First-principles data

Compound, Case, Theory, Remark, Stable charge across the gap of InP [e]
interstitial hydrogen near the interface of a HfO₂ layer on In-terminated InP(001), "4.3 Å into the amorphous HfO2 from interface 1, the upper cation-terminated (001) face of InP against HfO2, bonded to 1 O at charge +1, bonded to 3 Hf at charge -1", hybrid DFT (HSE06), one site in one model; shallow levels aren't counted; includes a wider rearrangement of the stack, 1